| formula | case | theory | remark | result |
|---|---|---|---|---|
| the aqueous cleavage of the Al-O bond of [Al(OH)3-OSi(OH)3]⁻ (a cluster model of a silicate of Al) by HF | 3 further explicit waters, etchant at 1 mol/L, a path on which the metal first binds the new group | PBE0-D3(BJ)/SMD//B3LYP-D4 | this method missed its lab check; in ωB97M-V/SMD it lies below a neighboring minimum, so is no barrier from that side; includes the metal's uptake of water; the metal may hold too few waters; forms with a further bridge, which can be much lower, were left out | TS3 free energy vs. free reactants (Al-O bond rupture, 25 °C) 0.5 kJ mol⁻¹ |
| adsorbate-free Mo(110) against non-crystalline Si3N4 with 4.3 NH2 and 4.3 NH per square nanometre | initial uptake of bis(acetylacetonato)dioxomolybdenum after the inhibitor acetylacetone (enol) (100 Pa; a layer with a one-molecule gap in each cell wherever it stays), partial pressure of the precursor: 10 Pa | transition-state theory on optB88-vdW//r2SCAN+rVV10 (no better than guessing on published processes) | r2SCAN+rVV10 missed its lab check on sticking probabilities; first steps on ideal surfaces, not a film's selectivity; one patch of a glass that a learned potential made; the slab has a lower form; this approach missed its lab check on selectivity; uptake on Mo(110) may be too high; uptake on Si3N4 may be too low | log10 of the ratio of the uptake rate on Mo(110) to that on Si3N4 at 250 °C 14.0; log10 of the ratio of the uptake rate on Mo(110) to that on Si3N4 at 350 °C 12.8 |